Computed values

Si dangling bond (backed by two Ge and one Si) with N in place of the Si near the interface of HfO2/SiO2 on Si0.75Ge0.25(001) strained to Si, 0.6 Å into the Si0.75Ge0.25 from interface 4, lower (001) face of Si0.75Ge0.25 against SiO2 by HISS (remark: one site in one model; not checked against measurements) -> passivation reaction energy (negative if exothermic) exchanging atoms with N2 molecules and Si (Fermi level at mid-gap of Si0.75Ge0.25) -0.36 eV
a Si dangling bond (backed by three Si) with N in place of the Si near the interface of nitrided SiO2 on Si(001), 1.4 Å into the Si from interface 1 by r²SCAN (remark: one site in one model; not checked against measurements) -> passivation reaction energy (negative if exothermic) exchanging atoms with N2 molecules and Si (Fermi level at mid-gap of Si) -0.87 eV
Si dangling bond (backed by three C) with N in place of the Si near the interface of Al2O3 on 4H-SiC(0001), Si-face (0001) 4H-SiC under study at interface 1 with Al2O3, defect depth 0.9 Å in the 4H-SiC by HSE06 (remark: one site in one model; not checked against measurements) -> passivation reaction energy (negative if exothermic) exchanging atoms with N2 molecules and Si (Fermi level at mid-gap of 4H-SiC) 3.06 eV
three-coordinate N bonded to three Si atoms in place of a dangling-bond Si near the HfO2/Si(001) boundary, distance from interface 2 0.7 Å, within Si, underside (001) face adjoining HfO2 by HSE06 (remark: one site in one model; not checked against measurements) -> passivation reaction energy (negative if exothermic) exchanging atoms with N2 molecules and Si (Fermi level at mid-gap of Si) -0.48 eV